amorphous SiO2 with 4.1 OH groups per square nanometer, reaction O-H* + SiHCl3 → O-SiHCl2* + HCl (first ligand exchange), 1.45 nm² supercell | r2SCAN+rVV10 (remark: one patch of a glass that a learned potential made) | zero-point correction to the activation barrier (from the adsorbed state): -0.03 eV | zero-point correction to the transition-state energy (relative to the separated reactants): -0.01 eV | zero-point correction to the adsorption energy before reaction: 0.02 eV | zero-point correction to the reaction energy (from the separated reactants to the separated products): -0.12 eV
gas-phase abstraction Rh(Me-amd)(CO)2 + OH → Rh(CH3NC(CH3)NCH2)(CO)2 + H2O, Me-amd: N,N'-dimethylacetamidinate | PBE0-D3(BJ)//ωB97X-D3(BJ) (remark: the same calculation in ωB97M-V missed its lab check on transition metals' reaction enthalpies) | reaction enthalpy at 298 K: -134.5 kJ/mol